When an O atom (bonded to 2 In and 1 Ga; 2.60 Å from the defect) at an O vacancy holding one H (charge +1; as H on metal; the missing O was bonded to 2 Ga and 1 Zn; nearest metals Ga at 1.8 Å, Zn at 2.0 Å, Ga at 2.8 Å, Zn at 3.2 Å and In at 3.3 Å) in amorphous InGaZnO4 is calculated with LAK on r2SCAN geometries (remark: such values missed their lab check; a learned potential made the glass), the C_Q(¹⁷O) is 4.98 MHz.